Task: estimate the LAK result for ZnSiN2 (P3m1, trigonal) (remark: doubtful).
Answer: lowest optical phonon at the zone centre (negative if imaginary) 147.8 cm⁻¹

Task: estimate the PET-OMat-S (machine-learned potential) result for Hf2ZrVO8 (Pmm2).
Answer: lowest optical phonon at the zone centre (negative if imaginary) -92.73 cm⁻¹

Q: What does GGA-PBEsol give for NiAs-type SnCu (P63/mmc) (-0.5% uniaxial strain along [0001])?
A: The lowest optical phonon at the zone centre (negative if imaginary) is 116.0 cm⁻¹.

Q: What does GGA-PBEsol give for Ga2PAs (Pm)?
A: The lowest optical phonon at the zone centre (negative if imaginary) is 57.92 cm⁻¹.

Task: estimate the PBE+D3 result for cubic CsPbF3 (biaxially strained by +0.75% in the (001) plane) (remark: doubtful).
Answer: lowest optical phonon at the zone centre (negative if imaginary) 20.58 cm⁻¹

Q: What does PET-OMat-S (machine-learned potential) give for K3NaHg8 (P3m1)?
A: The lowest optical phonon at the zone centre (negative if imaginary) is 18.12 cm⁻¹.

Q: What does PET-MAD-S 1.6 (machine-learned potential) give for YSc4N5 (I4/m, tetragonal) (biaxially strained by -1% in the (110) plane)?
A: The lowest optical phonon at the zone centre (negative if imaginary) is 204.9 cm⁻¹.

Task: estimate the CHGNet 0.3.0+D3(BJ) (machine-learned potential) result for antiperovskite Ca3SnO (Pm-3m, cubic) (uniaxial [001] strain of +2.25%, laterally clamped).
Answer: lowest optical phonon at the zone centre (negative if imaginary) -167.8 cm⁻¹